Simulation summary

BiMg2FeO6 [R3] | HSE06 | calculated smallest direct gap: 2.69 eV | calculated SOC-corrected band gap: 2.69 eV